{"compound": "BaHf2S6Sn", "space_group": "Pmc21", "method": "HSE06", "theoretical smallest direct gap [eV]": 1.47}
{"compound": "Ba5BeO66Ta24", "space_group": "P1", "system": "compare: mixture", "method": "RPBE against the same mixture relaxed again", "energy above the competing-phase mixture (RPBE) [meV atom⁻¹]": 27}
{"compound": "β-elemental tin", "method": "r2SCAN+rVV10", "magnetic moment per atom [μB/atom]": 0.0}
{"compound": "Al3CN3Si", "space_group": "Cmc21", "method": "HSE06", "theoretical smallest direct gap [eV]": 4.69}
{"compound": "Ca15Hf2Ti13Tc2O48", "space_group": "P1", "method": "r2SCAN", "heat of formation [eV atom⁻¹]": -3.3}
{"compound": "Cl2NSc2", "space_group": "R-3m", "method": "r2SCAN+rVV10", "remark": "the magnetic order is undecided", "maximum local moment m_max [μB]": 0.09, "Js [T]": 0.06, "abs((N_↑ − N_↓)/(N_↑ + N_↓)) at EF [%]": 28, "FM stabilisation energy against the most favourable competing order [meV per magnetic atom]": 2}
{"compound": "AsCdInTe", "space_group": "Pmn21", "method": "HSE06", "theoretical VBM–CBM gap [eV]": 0.8}
{"compound": "RuSiAsP", "space_group": "Pmc21", "method": "PBEsol", "shear modulus μ [GPa]": 95, "E [GPa]": 236}